DFT results

Task: estimate the DFT-r2SCAN result for O2 S1 (Aea2) (at 1 GPa).
Answer: conduction-band effective mass 2.44 m0